Calculated properties

## reaction Al(CH3)ClF(a) → Al(CH3)F(a) + Cl(a) on Al-terminated γ-TiAl(110)
harmonic transition-state theory on RPBE//rev-vdW-DF2 results
log10 of the forward rate constant in s⁻¹ (200 °C): 10.0
log10 of the forward rate constant in s⁻¹ (300 °C): 10.5
log10 of the forward rate constant in s⁻¹ (400 °C): 10.8
log10 of the backward rate constant in s⁻¹ (300 °C, per site at unit coverages): 11.6
log10 of the reaction probability per collision from the gas (300 °C): 0.0

## reaction Ru(C6H6)(chd)* → Ru(cyclo[CCHCHCHCHCH])(chd)* + H* on Ru(0001) precovered with 7.5 H per nm², 1.59 nm² cell, chd: 1,3-cyclohexadiene
harmonic transition-state theory on optB88-vdW//rev-vdW-DF2 results
remark: the same calculation in rev-vdW-DF2 missed its lab check on clean surfaces' barriers; may be too fast, as any rise to the separated fragments isn't counted
log10 of the forward rate constant in s⁻¹ (200 °C): 5.6
log10 of the forward rate constant in s⁻¹ (300 °C): 6.9
log10 of the forward rate constant in s⁻¹ (400 °C): 7.9

## CH2NH2* dissociation to CH2NH* and H* on the Mo/N termination of β-Mo2N(001)
harmonic transition-state theory on rev-vdW-DF2 results
remark: this method missed its lab check on barriers; the program warned about an electronic state
log10 of the forward rate constant in s⁻¹ (200 °C): 3.9
log10 of the forward rate constant in s⁻¹ (300 °C): 5.5
log10 of the forward rate constant in s⁻¹ (400 °C): 6.6

## reaction Ir(cyclo[CCH2CH2CHCHCH2CH2CH])(Cp)* → Ir(Cp)* + cyclo[CCH2CH2CHCHCH2CH2CH]* on Ir(111)
harmonic transition-state theory on optB88-vdW//rev-vdW-DF2 results
remark: the same calculation in rev-vdW-DF2 missed its lab check on barriers; no saddle was found on the path
log10 of the forward rate constant in s⁻¹ (200 °C): 0.5
log10 of the forward rate constant in s⁻¹ (300 °C): 3.0
log10 of the forward rate constant in s⁻¹ (400 °C): 4.8
log10 of the backward rate constant in s⁻¹ (300 °C, per site at unit coverages): 2.4

## the reaction Ni(cyclo[CCHCHCHCH])* → Ni* + cyclo[CCHCHCHCH]* on Ni(111)
harmonic transition-state theory on RPBE//rev-vdW-DF2 results
remark: the saddle has no imaginary mode on a rigid slab
log10 of the forward rate constant in s⁻¹ (200 °C): 4.5
log10 of the forward rate constant in s⁻¹ (300 °C): 6.0
log10 of the forward rate constant in s⁻¹ (400 °C): 7.0
log10 of the backward rate constant in s⁻¹ (300 °C, per site at unit coverages): 11.7

## step Rh(c-CCHCHCHCH)(C2H4)2(ad) → Rh(C2H4)2(ad) + c-CCHCHCHCH(ad) at the Al/Rh-terminated (110) face of RhAl
harmonic transition-state theory on RPBE//rev-vdW-DF2 results
log10 of the forward rate constant in s⁻¹ (200 °C): 10.7
log10 of the forward rate constant in s⁻¹ (300 °C): 11.2
log10 of the forward rate constant in s⁻¹ (400 °C): 11.5
log10 of the backward rate constant in s⁻¹ (300 °C, per site at unit coverages): 8.0

## the reaction SiH2Cl2* → SiHCl2* + H* on Si-terminated NiSi2(111)
harmonic transition-state theory on r2SCAN+rVV10//rev-vdW-DF2 results
remark: the same calculation in rev-vdW-DF2 missed its lab check on barriers
log10 of the forward rate constant in s⁻¹ (200 °C): 6.8
log10 of the forward rate constant in s⁻¹ (300 °C): 7.7
log10 of the forward rate constant in s⁻¹ (400 °C): 8.4
log10 of the backward rate constant in s⁻¹ (300 °C, per site at unit coverages): 0.0
log10 of the reaction probability per collision from the gas (300 °C): -5.1

## CH2CNCH* → CH2CNC* + H* on the Al-terminated RuAl(100) surface
harmonic transition-state theory on rev-vdW-DF2 results
remark: this method missed its lab check on barriers; the program warned about an electronic state; the barrier may be far too high, as the path may not begin at the reactant's lowest pose
log10 of the forward rate constant in s⁻¹ (200 °C): 0.0
log10 of the forward rate constant in s⁻¹ (300 °C): 2.5
log10 of the forward rate constant in s⁻¹ (400 °C): 4.2
log10 of the backward rate constant in s⁻¹ (300 °C, per site at unit coverages): 8.1

## SiHBr3* → SiHBr2* + Br* on Mo(110)
harmonic transition-state theory on optB88-vdW//rev-vdW-DF2 results
remark: the same calculation in rev-vdW-DF2 missed its lab check on barriers; it probably has a faster way to split
log10 of the forward rate constant in s⁻¹ (200 °C): 12.6
log10 of the forward rate constant in s⁻¹ (300 °C): 12.6
log10 of the forward rate constant in s⁻¹ (400 °C): 12.6
log10 of the backward rate constant in s⁻¹ (300 °C, per site at unit coverages): -9.1
log10 of the reaction probability per collision from the gas (300 °C): 0.0

## reaction Ti(N(CH3)2)2NCl* → Ti(N(CH3)2)2N* + Cl* on N/Ti-terminated TiN(100)
harmonic transition-state theory on r2SCAN+rVV10//rev-vdW-DF2 results
remark: the same calculation in rev-vdW-DF2 missed its lab check on barriers
log10 of the forward rate constant in s⁻¹ (200 °C): 3.1
log10 of the forward rate constant in s⁻¹ (300 °C): 4.9
log10 of the forward rate constant in s⁻¹ (400 °C): 6.2
log10 of the backward rate constant in s⁻¹ (300 °C, per site at unit coverages): 9.1

## SiI3CH3* → SiI2CH3* + I* on the Si-terminated NbSi2(10-12) surface
harmonic transition-state theory on RPBE//rev-vdW-DF2 results
remark: an adsorbed state has a lower form, perhaps behind a barrier; the reactant is unbound in this method, so this means little
log10 of the forward rate constant in s⁻¹ (200 °C): 9.3
log10 of the forward rate constant in s⁻¹ (300 °C): 9.9
log10 of the forward rate constant in s⁻¹ (400 °C): 10.3

## CH3C(CH2)(CH3)NH2* → CH3C(CH)(CH3)NH2* + H* on Rh(111)
harmonic transition-state theory on r2SCAN+rVV10//rev-vdW-DF2 results
remark: the same calculation in rev-vdW-DF2 missed its lab check on barriers; the slab's lower magnetic state isn't used
log10 of the forward rate constant in s⁻¹ (200 °C): 10.8
log10 of the forward rate constant in s⁻¹ (300 °C): 11.2
log10 of the forward rate constant in s⁻¹ (400 °C): 11.4
log10 of the backward rate constant in s⁻¹ (300 °C, per site at unit coverages): 7.2

## reaction cyclo[C(CHCH3)CHCHCHCH]* → cyclo[C(CCH3)CHCHCHCH]* + H* on Si-terminated CoSi2(111)
harmonic transition-state theory on r2SCAN+rVV10//rev-vdW-DF2 results
remark: the same calculation in rev-vdW-DF2 missed its lab check on barriers
log10 of the forward rate constant in s⁻¹ (200 °C): 5.0
log10 of the forward rate constant in s⁻¹ (300 °C): 6.4
log10 of the forward rate constant in s⁻¹ (400 °C): 7.4
log10 of the backward rate constant in s⁻¹ (300 °C, per site at unit coverages): 8.0
log10 of the reaction probability per collision from the gas (300 °C): 0.0

## the reaction CHCCCHCHC* → CCHCHCCC* + H* on Al/Ir-terminated IrAl(110)
harmonic transition-state theory on r2SCAN+rVV10//rev-vdW-DF2 results
remark: the same calculation in rev-vdW-DF2 missed its lab check on barriers
log10 of the forward rate constant in s⁻¹ (200 °C): 4.7
log10 of the forward rate constant in s⁻¹ (300 °C): 6.2
log10 of the forward rate constant in s⁻¹ (400 °C): 7.3
log10 of the backward rate constant in s⁻¹ (300 °C, per site at unit coverages): 3.7

## reaction Mo(N(CH3)2)2* → Mo(CH3NCH2)(N(CH3)2)* + H* on Si-terminated tetragonal MoSi2(112)
harmonic transition-state theory on RPBE//rev-vdW-DF2 results
remark: the barrier may be too low, as DFT didn't follow the whole path
log10 of the forward rate constant in s⁻¹ (200 °C): 5.5
log10 of the forward rate constant in s⁻¹ (300 °C): 6.7
log10 of the forward rate constant in s⁻¹ (400 °C): 7.6
log10 of the backward rate constant in s⁻¹ (300 °C, per site at unit coverages): 7.4

## reaction Mo(OH)* → Mo* + OH* on Si-terminated Mo3Si(110)
harmonic transition-state theory on r2SCAN+rVV10//rev-vdW-DF2 results
remark: the same calculation in rev-vdW-DF2 missed its lab check on barriers
log10 of the forward rate constant in s⁻¹ (200 °C): 4.3
log10 of the forward rate constant in s⁻¹ (300 °C): 5.6
log10 of the forward rate constant in s⁻¹ (400 °C): 6.5
log10 of the backward rate constant in s⁻¹ (300 °C, per site at unit coverages): 11.0